First-principles data

oxygen vacancy near the Al2O3/Al0.25Ga0.75N(0001) interface, 3.6 Å deep in a-Al2O3 on Ga-face Al0.25Ga0.75N (0001), interface 1, 3 Al neighbours by HISS (remark: one site in one model; shallow levels aren't counted; includes a wider rearrangement of the stack; a lower structure may be missing) => lowest-energy charge state with the Fermi level at the Al0.25Ga0.75N valence band edge 2 e, stable charge q at the Al0.25Ga0.75N conduction-band edge Fermi level position 0.00 e